Formula	Space group	System	Method	Remark	Result
Sc2AsPO6	#160	-	LDA	-	me* 1.52 mₑ
Mg2CdZn2O5	#119	lithium-for-cadmium substitution (LiCd), 1 in every 5 substituted	PBEsol	-	substitution energy E_sub 0.1 eV
Rb3KSn2I12	#1	-	MACE-MPA-0 (machine-learned potential)	-	B0 8 GPa
BaCuBSe3	C2/m	(100) surface, 5.1 Å film	HSE06	-	calculated band gap 1.9 eV
D019 MoIr3	-	rhodium-for-molybdenum substitution (RhMo), 1 in every 6 substituted	PBEsol+SOC	doubtful: it includes the strain energy of another functional's geometry	substitution energy E_sub 1.7 eV
Au3Cd5	#15	zinc-for-cadmium substitution (ZnCd) (6-fold site), 1 in every 20 substituted	r2SCAN	-	a-axis length 12.03 Å; b 10.77 Å; unit cell dimension c 5.428 Å; average distance from the dopant site to its 6 nearest neighbors 2.687 Å; ΔV_atom/V_atom -0.964 %
In2GaAl3As6	#1	silicon-for-aluminum substitution (SiAl) (site 2 of 3), 1 in every 12 substituted	LDA	doubtful: it includes the strain energy of another functional's geometry	substitution energy E_sub 1.6 eV
Zr2TiPt2NiGe3	#44	-	HSE06	-	average volume per atom 18 Å^3/atom
(1 0 0)-oriented LaGa3Al surface	#107	t_film = 11.2 Å	rMS-RPBEl	-	work function φ 3.6 eV
Ni2AuCuSn4	#164	-	PBEsol	-	lowest zone-centre optic mode frequency (negative when imaginary) 68.36 cm^-1
In7AlAs5Sb3	#6	tellurium-for-arsenic substitution (TeAs) (site 1 of 5), 1 in every 10 substituted	r2SCAN	doubtful	substitution energy E_sub 0.4 eV
(1 0 0)-oriented RbKSb2S4 surface	#5	t_film = 7.6 Å	r2SCAN	-	CBM depth below vacuum 2.2 eV
(0 0 1)-oriented Ti3Nb2C4 surface	#12	t_film = 19.6 Å	r2SCAN	-	surface formation energy 2.5 J/m²
Cs2Tl3Cl5	C2/m	(010) surface, 9.1 Å film	HSE06	-	calculated band gap 4.5 eV
MoVPtWSe8	P2	-	MS2	doubtful: it includes the strain energy of another functional's geometry	excess enthalpy over a mechanical mixture of P2 MoVPt2Se8 and P2 MoVW2Se8 33.77 meV atom⁻¹
Cr2WS2Se4	#8	-	PBEsol+DMFT	-	calculated band gap 0.4 eV